DFT results

- amorphous InGaZnO4 with a low mass density of 4.75 g cm⁻³, Ga atom (bonded to 4 O; 3.76 Å from the defect) at an O vacancy holding two H (charge +2; as one H on metal and a hydroxyl; the missing O was bonded to 1 In and 3 Zn; nearest metals Zn at 1.9 Å, In at 1.9 Å, Zn at 2.0 Å, Zn at 3.1 Å and Zn at 3.2 Å): HSE06 on r2SCAN geometries (remark: such values missed their lab check; a learned potential made the glass) quadrupole coupling C_Q of ⁷¹Ga -8.0 MHz